Computed values

Within HSE06 ΔSCF on r²SCAN+rVV10 geometries, a surface Hf atom (bonded to 4 O and 2 F, and to N of the adsorbate; 0.9 Å below the adsorbate-free surface's top heavy atom) beside intact adsorbed SiMe2(NMe2)2 on fluorinated monoclinic HfO$_2$(001) with 7.6 × 10¹⁴ bridging F atoms/cm² (θ = 0.95 nm⁻²) (remark: its lab check passed, but had no case like this; one of several forms of this termination; the surface is metastable, as it has a lower form; its calibration, in a metal, may not carry over; less sure for a transition metal in a compound) is found to have a Hf 4f7/2 core ionization energy (relative to the vacuum level of the surface with no adsorbate, calibrated using one experimental peak) of 22.71 eV.